{"compound": "orthorhombic PbHgS₂", "space_group": "Amm2", "method": "vdW-DF-C09", "volume [Å³ per atom]": 24.3}
{"compound": "tetragonal Cs₂LiCdF₆", "space_group": "I4/mmm", "method": "HSE06", "remark": "doubtful: it relaxed to a cell whose proportions differ from the given one's by over 8%; without LO-TO splitting", "ω_max(Γ) [cm^-1]": 513}
{"compound": "cubic CsRbV₂N₄", "space_group": "F-43m", "system": "uniaxial strain ε = -1% along [110]", "method": "DD-RSH-CAM", "theoretical Eg [eV]": 1.39}
{"compound": "tetragonal Ge₅SSe₄", "space_group": "I4/mmm", "method": "PBEsol", "volume [Å³ per atom]": 21.0}
{"compound": "MgHgZn2Se4", "space_group": "P-4m2", "system": "-4.5% biaxial strain in the (001) plane, other dimensions held", "method": "WC", "remark": "without LO-TO splitting", "ω_max(Γ) [cm^-1]": 379}
{"compound": "monoclinic RhCuTe₄", "space_group": "P2/m", "system": "uniaxial strain ε = +0.8% along [100]", "method": "PBEsol+DMFT", "largest paramagnetic-state d-shell local moment at long times [Bohr magnetons]": 0.020, "max. d-shell μ_inst [Bohr magnetons]": 1.145, "effective mass enhancement": 1.020}
{"compound": "Mg5ZnO6", "space_group": "P-3m1", "system": "+2.25% biaxial strain in the (0001) plane, other dimensions held", "method": "r2SCAN", "average nearest-neighbor distance [angstrom]": 2.131, "distance from zinc to the closest atom in its first coordination shell [angstrom]": 2.161, "maximum first-shell Zn–neighbour separation r_max [angstrom]": 2.161}
{"compound": "Al3Ga2As5", "space_group": "R3m", "method": "GFN1-xTB (tight binding)", "softest optical mode frequency at q = 0 (negative if unstable) [cm^-1]": 34.87}